DFT results

According to HSE06-D3(BJ)//r²SCAN+rVV10, the etch step *Ga + *OH + HCl(g) + H2O(g) → *Ga-Cl + H2O(g) + H2O(g) (HCl turning OH into H2O, with H2O as the proton's relay) on beta-Ga2O3(010) bearing 5.8 terminal OH/nm² and 5.8 bridging OH/nm² (in-plane cell area of 1.37 nm²) (remark: not checked against measurements; a better way to the gas may need less) has a desorption energy of both gaseous products of 1.88 eV.